Mo(C₆H₆)₂/θ-TaN(0001), bare Ta termination, undissociated, 1.12 molecules/nm² by vdW-DF2 (remark: the same calculation in r2SCAN+rVV10 missed its lab check; partly dissociated, with a bond stretched by over 18%; the surface is metastable, as it has a lower form) -> adsorption energy (negative if bound) -2.67 eV
dicobalt hexacarbonyl tert-butylacetylene adsorbed on Si(100)-(2×1), with one F on each dimer atom, undissociated, 0.42 molecules/nm² by HSE06-D3//r2SCAN+rVV10 (remark: not checked against measurements) -> adsorption energy (negative if bound) -0.78 eV
CH₃CHO adsorbed on Al/Cu-terminated η2-CuAl(001) (axes b < c < a) by RPBE//rev-vdW-DF2 (remark: the same calculation in rev-vdW-DF2 missed its lab check) -> adsorption energy (negative if bound) -1.22 eV, formation energy (against CH4(g), H2O(g) and H2(g)) 1.49 eV
CH3 adsorbed on Si-terminated PtSi(011) (axes b < a < c) precovered with 4.4 PF3 per nm², slab cell with a surface area of 1.58 nm² by RPBE//rev-vdW-DF2 (remark: the same calculation in rev-vdW-DF2 missed its lab check on clean surfaces; the layer rearranges into a lower form than its reference; an adsorbed state may be short-lived; the search may have missed a lower arrangement of the layer) -> adsorption energy (negative if bound) -2.21 eV, change in adsorption energy from the clean surface (positive if weaker) 0.45 eV
Ru(EtCp)(dmpd) adsorbed on Ru(10-15) precovered with 5.9 CO per nm², 1.69 nm² cell, dmpd: 2,4-dimethylpentadienyl by RPBE//rev-vdW-DF2 (remark: the same calculation in rev-vdW-DF2 missed its lab check on clean surfaces) -> adsorption energy (negative if bound) 0.82 eV, change in adsorption energy from the clean surface (positive if weaker) 2.36 eV
CH₃CH₂CH₃ on Rh(100) by RPBE//rev-vdW-DF2 (remark: the same calculation in rev-vdW-DF2 missed its lab check) -> adsorption energy (negative if bound) 0.28 eV, formation energy (against CH4(g) and H2(g)) 1.88 eV
Mo((CH3)3CN)2Cl2 adsorbed on Mo(110) precovered with 24.0 B per nm², 1.75 nm² cell by RPBE//rev-vdW-DF2 (remark: the same calculation in rev-vdW-DF2 missed its lab check on clean surfaces; an adsorbed state may be short-lived; the search may have missed a lower arrangement of the layer) -> adsorption energy (negative if bound) 0.05 eV
AlEt3 adsorbed on bare GaAs(110), undissociated, 0.74 molecules/nm² by HSE06-D3//r2SCAN+rVV10 (remark: the same calculation in r2SCAN+rVV10 missed its lab check; partly dissociated, with a bond stretched by over 18%; counts from the monomer, though the vapour can be largely dimers) -> adsorption energy (negative if bound) -1.82 eV
NH₂ adsorbed on hydroxyl-terminated MgO(111) with 13.1 bridging OH groups per nm², undissociated, 1.09 molecules/nm² by ωB97M-V//r2SCAN+rVV10 (remark: not checked against measurements) -> adsorption energy (negative if bound) -0.28 eV
ZnEt2 adsorbed on fluorinated anatase TiO2(001), with 4.7 terminal F per nm², undissociated, 0.78 molecules/nm² by r2SCAN+rVV10 (remark: not checked against measurements; the real surface's reconstruction is left out) -> adsorption energy (negative if bound) -0.86 eV
MoF₆* on Mo₃Si(110) (Si-terminated) with 5.2 I per nm² pre-adsorbed, slab cell with a surface area of 1.35 nm² by RPBE//rev-vdW-DF2 (remark: the same calculation in rev-vdW-DF2 missed its lab check on clean surfaces) -> adsorption energy (negative if bound) -0.42 eV, change in adsorption energy from the clean surface (positive if weaker) 0.84 eV
Ni(CH₂CHCH₂)₂ on SiCl-precovered (8.6 nm⁻²) Ni-terminated δ-Ni₂Si(100), b<a<c, slab cell with a surface area of 1.05 nm² by RPBE//rev-vdW-DF2 (remark: the same calculation in rev-vdW-DF2 missed its lab check on clean surfaces; the layer has a lower arrangement that the search missed) -> adsorption energy (negative if bound) 0.18 eV